* Sr-Al-Sn compound Sr2Al3Sn in R-3m: MACE-MPA-0 (machine-learned potential) E_form -0.3 eV/atom
* SrRuP (strontium ruthenium phosphide) in P4/nmm: PBEsol minimum optical phonon frequency ω_min at the Γ point (imaginary modes negative) 85.49 cm⁻¹
* SrCaNI in P-3m1, -0.5% biaxial strain in the (0001) plane: MACE-MPA-0+D3(BJ) (machine-learned potential) E_strain 0.478 meV per atom, ⟨σ∥⟩ (tension positive) -0.642 GPa
* BaSr2As2 (barium strontium arsenide) in P-3m1: revPBE0 theoretical lowest direct band-gap energy E_dir 2.804 eV
* Mg2AlNO2 in Cmc2_1: PBEsol Debye temperature from elastic constants 683.4 K
* CoPdNi4 in P2/m: HSE06 (remark: doubtful: the cell isn't fully relaxed) average volume per atom 12 Å³/atom
* Ca-Au-Zn-Sn compound CaAuZn2Sn in I4mm: MACE-MPA-0 (machine-learned potential) average volume per atom 22 Å³/atom
* Nb-Au-Al compound NbAuAl in P6_3/mmc: PBEsol average volume per atom 16 Å³/atom
* Mg-Ni-Al compound MgNi2Al in P4/mmm, under uniaxial strain of +2.25% in the [110] direction: AM05 average volume per atom 13 Å³/atom
* NH4At in Imm2, +1% (001) biaxial strain: N12 (remark: without LO-TO splitting) top zone-centre optical mode 3390 cm⁻¹
* KMgBN2 in I-4m2: PBEsol (remark: without LO-TO splitting) top zone-centre optical mode 1668 cm⁻¹
* copper germanium sulfide in Imm2: HSE06 (remark: without LO-TO splitting) top zone-centre optical mode 423 cm⁻¹
* CsLiGeF6 in P312, -1.5% (0001) biaxial strain: PBEsol average volume per atom 16 Å³/atom
* ScSeCl in Pmmn: r2SCAN+D3(BJ) minimum optical phonon frequency ω_min at the Γ point (imaginary modes negative) 87.90 cm⁻¹
* AlB3P2Sb2 in Cmm2: PBEsol (remark: without LO-TO splitting) top zone-centre optical mode 619 cm⁻¹
* V-Cu-Ir compound V2Cu3Ir3 in P-6m2: r2SCAN+SOC DOS within ~0.2 eV of EF 0.605 states/eV per atom
* PbLaO2Br in I4mm: PET-OMAD-S (machine-learned potential) average volume per atom 21 Å³/atom
* BaLaZn2Sn2 in P-3m1: PBEsol (remark: doubtful) c-axis Drude plasma frequency 0.772 eV, product of resistivity and electron mean free path along the c direction 288.0 10⁻¹⁶ Ω m²
* Ta2Ti3N5 (tantalum titanium nitride) in P-6m2: r2SCAN E_form -1.5 eV/atom
* KLaCs2I6 in R3, on the lattice of KLaTl2I6: GW (G0W0@r2SCAN) theoretical VBM–CBM gap 6.0 eV
* ordered HgSe0.5Te0.5 in P3m1, using the Cd2SeTe cell parameters: r2SCAN+rVV10+SOC theoretical VBM–CBM gap 0.0 eV
* In2BP3 in I-4m2, -1.2% biaxial strain in the (001) plane: PET-OMAD-S (machine-learned potential) E_strain 2.348 meV per atom, ⟨σ∥⟩ (tension positive) -1.590 GPa
* PdNb2S4Se2 in C2/m, under uniaxial strain of +0.5% in the [010] direction: vdW-DF-cx DOS within ~0.2 eV of EF 0.171 states/eV per atom
* Au-Pd-Zn compound AuPd2Zn in P4/mmm: PBEsol E_form -0.3 eV/atom